DFT results

| Compound | Symmetry | Method | Remark | Computed bandgap energy [eV] |
|---|---|---|---|---|
| PtC10N2H8Br2Cl2 | P-1 | DFT-HSE06 | - | 3.26 |
| LaAg(CO₃)₂ | C2/c | DFT-HSE06 | - | 4.95 |
| Cs3RbV2Br9 | C2/m | DFT-HSE06 | - | 0.74 |
| BiAlCrO₆ | P4₂nm | DFT-HSE06 | - | 2.13 |
| Na₂Sn(OH)₆ | R3̄ | DFT-HSE06 | - | 5.45 |
| C3H4N6O2 | P21/c | r²SCAN+rVV10 | - | 3.60 |
| Rb₂Nd₂PaS₆ | C2/m | r²SCAN+rVV10 | 4f levels left out | 0.57 |
| PbNi(SeO3)2 | Pnma | DFT-HSE06 | - | 4.52 |